Calculations on Se₃TeZn₄ [#156] with HSE06@PBE yield a calculated lowest direct band-gap energy E_dir of 1.354 eV.

Calculations on AsCa₂Cd₂I₂Sb [#42] ([001], [100] shear strain component = +2.4%) with SevenNet-0 (machine-learned potential) yield a strain energy Es of -1.733 meV per atom and a stress in shear of -0.034 GPa.

Calculations on BiCd₂Cl [#160] with RPBE yield a volume of 40 Å³ per atom.

Calculations on Co₂NiPt₃ [#12] (-0.5% (001) biaxial strain) with EAM (force field) yield a strain energy Es of 0.432 meV per atom and an average of the two in-plane principal stresses (tension taken as positive) of -1.088 GPa.

With DFT-PBE, we obtain for hexagonal Li₃P [#194] ((11-20)-plane biaxial strain: +1%, cell clamped out of plane) a frequency of the lowest Γ-point optical mode (negative values denote imaginary frequencies) of 124.4 cm⁻¹.

Calculations on Al₂BiSb [#99] with r2SCAN+D3(BJ) yield a density of states within about 0.2 eV of the Fermi energy of 0.135 states/eV per atom.

Calculations on Te3MoO12 [P4/mmm] with DFT-r2SCAN yield a formation energy from the elements of -1.1 eV per atom.

With DFT-PBEsol, we obtain for InVC2 [P63mc] a calculated lowest direct band-gap energy E_dir of 0.674 eV.

With rSCAN, we obtain for FeNiPt₂ [#123] a density of states within about 0.2 eV of the Fermi energy of 0.583 states/eV per atom, a mean Fermi speed of 4.387 10⁵ m/s, a spin polarisation in the vicinity of the Fermi level of -53.35 % and a maximum local spin moment of 3.400 μ_B.

With B3LYP, we obtain for O₄SiSn [#216] a calculated VBM–CBM gap of 4.9 eV.

Calculations on Al₂GaInN₄ [#111] (under uniaxial strain of +1.6% in the [001] direction) with GLLB-SC yield a calculated VBM–CBM gap of 3.2 eV.

Calculations on Y2InGaS6 [P-6m2] (at 1.5 GPa) with DFT (LDA) yield a calculated lowest direct band-gap energy E_dir of 0.449 eV.

With PET-OMat-S (machine-learned potential), we obtain for MoRe₂Ti [#225] (-2% (110) biaxial strain) a volume of 15 Å³ per atom.

With DFT-PBEsol, we obtain for PbS₅Zn₄ [#119] an electron effective mass m* of 0.68 m_e.

Calculations on Sc3InN4 [Pm-3m] (at 10 GPa) with MACE-MPA-0 (machine-learned potential) yield a frequency of the lowest Γ-point optical mode (negative values denote imaginary frequencies) of 169.0 cm⁻¹.

Calculations on CS₄Sn [#12] with DFT-r2SCAN (remark: doubtful) yield an electron effective mass m* of 0.77 m_e.